O at the coincidence interface of Ir(111) with N-terminated TiN(111), one solute atom per 1.02 nm², matched at 16:13 surface cells, rotated by 13.9°, TiN strained by 0.8% and 0.8%
functional: RPBE
remark: not checked against measurements; an idealized interface, with no sites tried inside the TiN
lowest segregation energy, referenced to a substitutional site in bulk Ir (negative values favour segregation): -2.36 eV